W2AgCuAl8 [P312] by DFT (r2SCAN) → N(E) within ~0.4 eV of EF 0.476 states/eV per atom